Simulation summary

formula, case, theory, remark, thermodynamic transition level (+2/0) with respect to the valence band maximum of orthorhombic HfO2 [eV]
an O vacancy near the interface of orthorhombic HfO2(100) on amorphous SiO2, "0.6 Å into the amorphous SiO2 from interface 1, at a site bonded to 1 Hf + 1 Si", HISS, one site in one model; the same calculation in HSE06 missed its lab check, 4.15